DFT results

At the DFT-PBEsol level, rhombohedral Sc2FeVO6 (R3) (-1.6% biaxial strain in the (0001) plane) (remark: doubtful) shows a near-Fermi-level density of states (DOS, window half-width ≈ 0.2 eV) of 0.371 states/eV per atom, a spin polarization around the Fermi energy of -100 %, a largest local magnetic moment (spin contribution) of 3.418 μB, an elastic strain energy of 6.104 meV/atom and a mean biaxial stress (tension positive) of -5.916 GPa.

At the AM05 level, tetragonal TiMnPd6 (P4/mmm) (at 10 GPa) shows a near-Fermi-level density of states (DOS, window half-width ≈ 0.2 eV) of 0.694 states/eV per atom, a spin polarization around the Fermi energy of 24.76 % and a largest local magnetic moment (spin contribution) of 3.748 μB.

According to DFT-PBEsol, HfZrCo2Zn2 (Amm2) (+1.5% shear strain between [010] and [100]) has a near-Fermi-level density of states (DOS, window half-width ≈ 0.2 eV) of 0.565 states/eV per atom, an elastic strain energy of 1.140 meV/atom and a shear stress of 1.671 GPa.

At the DFT (r2SCAN) level, rhombohedral Ge3Sn4C3 (R3m) (at 2.5 GPa) shows a near-Fermi-level density of states (DOS, window half-width ≈ 0.2 eV) of 0.276 states/eV per atom.

According to HISS, tetragonal CoIn6 (P4/mmm) (+2% uniaxial strain along [100], other dimensions held) has a near-Fermi-level density of states (DOS, window half-width ≈ 0.2 eV) of 0.452 states/eV per atom, an elastic strain energy of 2.694 meV/atom and a longitudinal stress in uniaxial tension (+) or compression (−) of 1.933 GPa.

According to r2SCAN+rVV10, trigonal Ta2NbSiC4 (P3m1) has a near-Fermi-level density of states (DOS, window half-width ≈ 0.2 eV) of 0.314 states/eV per atom.

At the r2SCAN+rVV10 level, tetragonal Ti2CoCu (P4/mmm) (on the lattice of Ti2CoAu) (remark: doubtful) shows a near-Fermi-level density of states (DOS, window half-width ≈ 0.2 eV) of 0.825 states/eV per atom, a ⟨vF⟩ of 2.857 10⁵ m/s, a spin polarization around the Fermi energy of 11.23 % and a largest local magnetic moment (spin contribution) of 1.537 μB.

At the OFR2 level, Ti2PtCuAl2 (P-6m2) (-0.8% uniaxial strain along [1-100]) shows a near-Fermi-level density of states (DOS, window half-width ≈ 0.2 eV) of 0.858 states/eV per atom.

According to DFT-PBEsol, orthorhombic Ru2Co3Ga (Cmmm) (on the lattice of Fe2Co3Ga) has a near-Fermi-level density of states (DOS, window half-width ≈ 0.2 eV) of 1.112 states/eV per atom, a spin polarization around the Fermi energy of -9.58 % and a largest local magnetic moment (spin contribution) of 0.972 μB.

According to DFT-PBEsol, rhombohedral Cu2Al5 (R-3m) (+1.6% biaxial strain in the (0001) plane) has a near-Fermi-level density of states (DOS, window half-width ≈ 0.2 eV) of 0.358 states/eV per atom, an elastic strain energy of 3.815 meV/atom and a mean biaxial stress (tension positive) of 2.557 GPa.

According to DFT (r2SCAN), perovskite-type Mn4C (+2.4% uniaxial strain along [001]) has a near-Fermi-level density of states (DOS, window half-width ≈ 0.2 eV) of 0.816 states/eV per atom, a spin polarization around the Fermi energy of -22.69 % and a largest local magnetic moment (spin contribution) of 3.951 μB.

At the DFT (LDA) level, CsTiI3 (P63/mmc) shows a near-Fermi-level density of states (DOS, window half-width ≈ 0.2 eV) of 0.780 states/eV per atom, a spin polarization around the Fermi energy of 82.26 % and a largest local magnetic moment (spin contribution) of 1.252 μB.

According to optB86b-vdW, monoclinic InGeBi (Cm) (on the lattice of InGeSb) has a near-Fermi-level density of states (DOS, window half-width ≈ 0.2 eV) of 0.412 states/eV per atom.

At the DFT (r2SCAN) level, Ti3RuZn2 (P4/mmm) shows a near-Fermi-level density of states (DOS, window half-width ≈ 0.2 eV) of 0.403 states/eV per atom.

According to DFT-PBEsol, tetragonal PtCu3 (P4/nmm) (-1.2% biaxial strain in the (001) plane) has a near-Fermi-level density of states (DOS, window half-width ≈ 0.2 eV) of 0.521 states/eV per atom and a mean biaxial stress (tension positive) of -1.609 GPa.

According to LDA+U+SOC, LuSc2ZnN (P4/mmm) has a near-Fermi-level density of states (DOS, window half-width ≈ 0.2 eV) of 0.881 states/eV per atom.

At the DFT (LDA) level, tetragonal Ce2AsCl2I (P4mm) shows a near-Fermi-level density of states (DOS, window half-width ≈ 0.2 eV) of 3.688 states/eV per atom, a spin polarization around the Fermi energy of 96.56 % and a largest local magnetic moment (spin contribution) of 0.971 μB.

According to HISS, rhombohedral Pd3Co2AgIn2 (R3m) has a near-Fermi-level density of states (DOS, window half-width ≈ 0.2 eV) of 0.272 states/eV per atom, a spin polarization around the Fermi energy of -14.17 % and a largest local magnetic moment (spin contribution) of 2.651 μB.

According to DFT (LDA), cubic Ba2ZrTaO6 (Fm-3m) has a near-Fermi-level density of states (DOS, window half-width ≈ 0.2 eV) of 0.198 states/eV per atom.

At the DFT (LDA) level, tetragonal Rh3Ag2Cu2 (I4mm) shows a near-Fermi-level density of states (DOS, window half-width ≈ 0.2 eV) of 1.010 states/eV per atom.

At the MS-B86bl level, tetragonal SnCdTeSe (P4/mmm) shows a near-Fermi-level density of states (DOS, window half-width ≈ 0.2 eV) of 0.173 states/eV per atom and a ⟨vF⟩ of 7.744 10⁵ m/s.

At the HSEsol level, trigonal Zr2C (P-3m1) shows a near-Fermi-level density of states (DOS, window half-width ≈ 0.2 eV) of 0.396 states/eV per atom and a ⟨vF⟩ of 4.317 10⁵ m/s.

According to WC, tetragonal ordered MnAl0.5Ga0.5 (P4/mmm) has a near-Fermi-level density of states (DOS, window half-width ≈ 0.2 eV) of 0.533 states/eV per atom, a ⟨vF⟩ of 4.805 10⁵ m/s, a spin polarization around the Fermi energy of -31.02 % and a largest local magnetic moment (spin contribution) of 2.502 μB.

At the rev-vdW-DF2 level, monoclinic HfZr2S3Te3 (Cm) (-1.2% biaxial strain in the (001) plane) shows a near-Fermi-level density of states (DOS, window half-width ≈ 0.2 eV) of 0.187 states/eV per atom, an elastic strain energy of 2.638 meV/atom and a mean biaxial stress (tension positive) of -1.357 GPa.

According to optB88-vdW, monoclinic ordered In0.8Al0.2P0.4Sb0.6 (C2) has a near-Fermi-level density of states (DOS, window half-width ≈ 0.2 eV) of 0.400 states/eV per atom.

At the DFT (LDA) level, tetragonal Y4Ag3Zn (P4/mmm) (-2% biaxial strain in the (001) plane) shows a near-Fermi-level density of states (DOS, window half-width ≈ 0.2 eV) of 0.741 states/eV per atom.

According to DFT (r2SCAN), Lu3PdNi2 (P4/mmm) has a near-Fermi-level density of states (DOS, window half-width ≈ 0.2 eV) of 0.571 states/eV per atom.

At the DFT (r2SCAN) level, Zr2ScNi3 (Immm) (remark: doubtful: the average over energy may be far from the value at the Fermi level itself, and can even change the other way) shows a near-Fermi-level density of states (DOS, window half-width ≈ 0.2 eV) of 0.637 states/eV per atom.

According to DFT-PBEsol, orthorhombic ZrTaN2 (Pmma) (on the lattice of TaNbN2) has a near-Fermi-level density of states (DOS, window half-width ≈ 0.2 eV) of 0.333 states/eV per atom.

At the DFT-PBEsol level, rhombohedral Nb5C4N (R-3m) (at 5 GPa) shows a near-Fermi-level density of states (DOS, window half-width ≈ 0.2 eV) of 0.372 states/eV per atom.

At the r2SCAN-L level, cubic IrAl2 (Fm-3m) (+1% uniaxial strain along [111]) shows a near-Fermi-level density of states (DOS, window half-width ≈ 0.2 eV) of 0.423 states/eV per atom, a ⟨vF⟩ of 8.416 10⁵ m/s, an elastic strain energy of 0.544 meV/atom and a longitudinal stress in uniaxial tension (+) or compression (−) of 1.129 GPa.

According to DFT (r2SCAN), rhombohedral HfWS3Se (R3m) has a near-Fermi-level density of states (DOS, window half-width ≈ 0.2 eV) of 0.238 states/eV per atom.